Calculated properties

[DFT-PBEsol] Al4InN2P3 in R3m, No. 160: shear modulus (VRH average) = 44.44 GPa, E_VRH = 116.5 GPa, elastic stiffness constant C11 = 162.2 GPa, elastic stiffness constant C12 = 73.17 GPa, elastic stiffness constant C13 = 59.42 GPa, elastic stiffness constant C33 = 221.1 GPa
[PET-OMAD-S (machine-learned potential)] ordered Sc0.125Ga0.75Al0.125N in P-42m, No. 111: shear modulus (VRH average) = 83.65 GPa, E_VRH = 216.4 GPa, elastic stiffness constant C11 = 245.5 GPa, elastic stiffness constant C12 = 139.3 GPa, elastic stiffness constant C13 = 139.8 GPa, elastic stiffness constant C33 = 246.2 GPa
[PET-OMat-S (machine-learned potential)] Ag9Li in P4/mmm, No. 123: shear modulus (VRH average) = 20.63 GPa, E_VRH = 56.43 GPa, elastic stiffness constant C11 = 107.4 GPa, elastic stiffness constant C12 = 49.83 GPa, elastic stiffness constant C13 = 65.59 GPa, elastic stiffness constant C33 = 72.98 GPa
[MACE-MPA-0 (machine-learned potential)] CInOSc in P63mc, No. 186: shear modulus (VRH average) = 46.04 GPa, E_VRH = 121.2 GPa, elastic stiffness constant C11 = 208.2 GPa, elastic stiffness constant C12 = 81.56 GPa, elastic stiffness constant C13 = 59.02 GPa, elastic stiffness constant C33 = 178.8 GPa
[PET-OMAD-S (machine-learned potential)] ordered In0.25Ga0.25Al0.5P in P-4m2, No. 115: shear modulus (VRH average) = 37.78 GPa, E_VRH = 97.33 GPa, elastic stiffness constant C11 = 136.3 GPa, elastic stiffness constant C12 = 33.79 GPa, elastic stiffness constant C13 = 59.68 GPa, elastic stiffness constant C33 = 110.0 GPa
[PET-OMAD-S (machine-learned potential)] In2N5Sc2Y in C2/m, No. 12: shear modulus (VRH average) = 103.1 GPa, E_VRH = 259.5 GPa, Voigt-Reuss-Hill Poisson ratio ν_VRH = 0.259, longitudinal acoustic velocity (polycrystalline average) = 7.011 km/s, aggregate shear-wave velocity VS = 3.999 km/s, ΘD (elastic) = 572.8 K
[MACE-MPA-0 (machine-learned potential)] Hf3OTa in Pm-3m, No. 221: shear modulus (VRH average) = 57.54 GPa, E_VRH = 157.6 GPa, elastic stiffness constant C11 = 241.6 GPa, elastic stiffness constant C12 = 182.1 GPa, elastic stiffness constant C44 = 89.31 GPa, Voigt-Reuss-Hill Poisson ratio ν_VRH = 0.370
[DFT-PBEsol] AgBaP in P-6m2, No. 187: shear modulus (VRH average) = 34.57 GPa, E_VRH = 86.83 GPa, elastic stiffness constant C11 = 125.5 GPa, elastic stiffness constant C12 = 45.38 GPa, elastic stiffness constant C13 = 27.67 GPa, elastic stiffness constant C33 = 91.62 GPa
[MACE-MPA-0+D3(BJ) (machine-learned potential)] ordered Mg0.4Zn0.6Se0.6Te0.2S0.2 in Cm, No. 8: shear modulus (VRH average) = 19.81 GPa, E_VRH = 53.08 GPa, highest Gamma-point phonon wavenumber of the calculated cell = 321.3 cm-1, E_mix (ref. Mg2Zn3Se3Te2 and Mg2Zn3Se3S2, both Cm) = 15.96 meV per atom, Voigt-Reuss-Hill Poisson ratio ν_VRH = 0.340, longitudinal acoustic velocity (polycrystalline average) = 4.319 km/s
[MACE-MPA-0 (machine-learned potential)] MoN3NbZr in P6322, No. 182: shear modulus (VRH average) = 116.0 GPa, E_VRH = 311.1 GPa, elastic stiffness constant C11 = 448.5 GPa, elastic stiffness constant C12 = 236.7 GPa, elastic stiffness constant C13 = 250.8 GPa, elastic stiffness constant C33 = 594.7 GPa
[DFT-PBEsol] ordered AuIn0.5Al0.5Te2 in I-4, No. 82: shear modulus (VRH average) = 17.57 GPa, E_VRH = 47.50 GPa, elastic stiffness constant C11 = 68.21 GPa, elastic stiffness constant C12 = 45.97 GPa, elastic stiffness constant C13 = 46.38 GPa, elastic stiffness constant C33 = 66.54 GPa
[DFT-PBEsol] GaAl4N2P3 in I-4m2: shear modulus (VRH average) = 58.63 GPa, E_VRH = 150.2 GPa, elastic stiffness constant C11 = 208.6 GPa, elastic stiffness constant C12 = 64.23 GPa, elastic stiffness constant C13 = 90.75 GPa, elastic stiffness constant C33 = 133.6 GPa
[MACE-MPA-0 (machine-learned potential)] Ga3Al2P2Bi3 in R3m: shear modulus (VRH average) = 15.71 GPa, E_VRH = 42.87 GPa, elastic stiffness constant C11 = 74.23 GPa, elastic stiffness constant C12 = 42.99 GPa, elastic stiffness constant C13 = 38.13 GPa, elastic stiffness constant C33 = 89.46 GPa
[MACE-MPA-0 (machine-learned potential)] AlPS4 in I-4, No. 82: shear modulus (VRH average) = 15.94 GPa, E_VRH = 39.24 GPa, elastic stiffness constant C11 = 46.27 GPa, elastic stiffness constant C12 = 1.55 GPa, elastic stiffness constant C13 = 21.39 GPa, elastic stiffness constant C33 = 43.12 GPa
[SOGGA] CSi6Sn in Pm, No. 6: shear modulus (VRH average) = 49.50 GPa, E_VRH = 127.0 GPa, Voigt-Reuss-Hill Poisson ratio ν_VRH = 0.283, longitudinal acoustic velocity (polycrystalline average) = 6.914 km/s, aggregate shear-wave velocity VS = 3.802 km/s, ΘD (elastic) = 480.2 K
[DFT-PBEsol] Zn2GeSiN4 in I-4: shear modulus (VRH average) = 108.2 GPa, E_VRH = 274.1 GPa, elastic stiffness constant C11 = 286.7 GPa, elastic stiffness constant C12 = 143.6 GPa, elastic stiffness constant C13 = 156.9 GPa
[PET-MAD-S 1.6+D3(BJ) (machine-learned potential)] ordered Hf0.5Ti0.5SiC2 in P3m1, No. 156 (remark: doubtful: the cell is unstable against strain in DFT): shear modulus (VRH average) = 71.31 GPa, E_VRH = 188.4 GPa, elastic stiffness constant C11 = 322.8 GPa, elastic stiffness constant C12 = 101.5 GPa, elastic stiffness constant C13 = 92.13 GPa, elastic stiffness constant C33 = 361.9 GPa
[PET-OMat-S (machine-learned potential)] ZrIn2Al in I4/mmm: shear modulus (VRH average) = 58.44 GPa, E_VRH = 142.2 GPa, elastic stiffness constant C11 = 149.7 GPa, elastic stiffness constant C12 = 71.21 GPa, elastic stiffness constant C13 = 37.06 GPa, elastic stiffness constant C33 = 163.1 GPa
[DFT-PBEsol] As2Ga4NSb in I-4, No. 82: shear modulus (VRH average) = 42.13 GPa, E_VRH = 107.3 GPa, elastic stiffness constant C11 = 120.0 GPa, elastic stiffness constant C12 = 57.98 GPa, elastic stiffness constant C13 = 59.82 GPa, elastic stiffness constant C33 = 115.0 GPa
[PET-MAD-S 1.6 (machine-learned potential)] ordered Hf0.5Zr0.5TiSi in Cm, No. 8: shear modulus (VRH average) = 79.78 GPa, E_VRH = 195.7 GPa, Voigt-Reuss-Hill Poisson ratio ν_VRH = 0.227, longitudinal acoustic velocity (polycrystalline average) = 5.796 km/s, aggregate shear-wave velocity VS = 3.447 km/s, ΘD (elastic) = 438.7 K
[MACE-MPA-0+D3(BJ) (machine-learned potential)] IrKTe2 in P63/mmc, No. 194: shear modulus (VRH average) = 26.15 GPa, E_VRH = 67.07 GPa, elastic stiffness constant C11 = 104.1 GPa, elastic stiffness constant C12 = 45.31 GPa, elastic stiffness constant C13 = 29.69 GPa, elastic stiffness constant C33 = 64.28 GPa
[DFT-PBEsol] Cs2MgI4 in I4/mmm: shear modulus (VRH average) = 4.89 GPa, E_VRH = 13.09 GPa, elastic stiffness constant C11 = 26.49 GPa, elastic stiffness constant C12 = 5.57 GPa, elastic stiffness constant C13 = 7.62 GPa
[PET-OMat-S (machine-learned potential)] C3MoVW in P-6, No. 174: shear modulus (VRH average) = 208.5 GPa, E_VRH = 520.0 GPa, elastic stiffness constant C11 = 591.7 GPa, elastic stiffness constant C12 = 183.5 GPa, elastic stiffness constant C13 = 191.5 GPa, elastic stiffness constant C33 = 793.4 GPa
[PET-MAD-S 1.6 (machine-learned potential)] NbMo7C4 in P3m1: shear modulus (VRH average) = 103.0 GPa, E_VRH = 272.0 GPa, highest Gamma-point phonon wavenumber of the calculated cell = 668.3 cm-1, E_mix (ref. Mo2C and Nb2C, both P-3m1) = -7.909 meV per atom, Voigt-Reuss-Hill Poisson ratio ν_VRH = 0.321, longitudinal acoustic velocity (polycrystalline average) = 6.647 km/s